First-principles data

We ran transition-state theory on optB88-vdW//r2SCAN+rVV10 on Si2H6 adsorbed on methylated a-SiO₂ (SiOCH model) with 2.8 Si-CH₃ and 1.4 OH per nm² (1.45 nm² supercell, gas pressure 10 Pa) (remark: not checked against measurements; one patch of a glass that a learned potential made; the slab may have a lower form) and found that its log10 of the equilibrium site occupancy (fraction of sites) by the intact molecule at 250 °C, neglecting reactions is -6.0.